We ran r²SCAN on a defect pair of a boron atom occupying a gallium lattice site and a beryllium atom occupying a gallium lattice site (B_Ga–Be_Ga) in wurtzite gallium mononitride (charge 0, Cs symmetry, local vibrational mode: the 9th highest of 11, in a phonon gap) and found that its normalized kinetic energy distribution (KED) weight in the mode for a neighboring N atom 1.71 Å away from the defect's Be is 0.05, its normalized kinetic energy distribution (KED) weight in the mode for a neighboring N atom 1.70 Å away from the defect's Be is 0.04 and its inclination to the c axis of the motion of the beryllium atom in the defect is 8 deg.
When a defect pair of a beryllium atom occupying an indium lattice site and a silicon atom occupying an indium lattice site (Be_In–Si_In) in cubic indium monophosphide in F4̄3m (charge 0, Cs symmetry, local vibrational mode: the 6th highest of 12 found about its light atoms) is calculated with r²SCAN (remark: further local modes may be missing; the cell may be too small), the KE(defect Be)/KE(mode) is 0.51, the higher of the kinetic energy distribution (KED) fractions for the 2 phosphorus atoms 2.24 Å from the defect's beryllium is 0.09, the lesser of the fractional contributions to the mode kinetic energy from the 2 P neighbours 2.24 Å away from the Be of the defect is 0.08, the squared amplitude of the normalized mass-weighted eigenvector on a P atom 2.33 Å from the defect Si is 0.07, the squared amplitude of the normalized mass-weighted eigenvector on a P atom 2.31 Å from the defect Be is 0.07 and the KE(defect Si)/KE(mode) is 0.05.
We ran r²SCAN on a defect pair of a hafnium atom occupying a lanthanum lattice site and a native oxygen interstitial (Hf_La–Oᵢ) in hexagonal lanthanum sesquioxide in P3̄m1 (charge -1, C3 but nearly C3v symmetry, local vibrational mode: the 2nd highest of 4, mostly of atoms other than the defect's O) (remark: the structure may be metastable in r2SCAN) and found that its mode kinetic energy fraction on O at 2.43 Å from the defect's O is 0.28, its mode kinetic energy fraction on O at 2.99 Å from the defect's O is 0.19, its mode kinetic energy fraction on O at 2.98 Å from the defect's O is 0.18, its mode kinetic energy fraction on O at 3.02 Å from the defect's O is 0.18 and its KE(defect O)/KE(mode) is 0.02.